## V5InBC in Imm2
AM05 results
remark: doubtful: it includes the strain energy of another functional's geometry
energy of mixing from V5InC2 and V5InB2 in the Immm structure: -4.379 meV/atom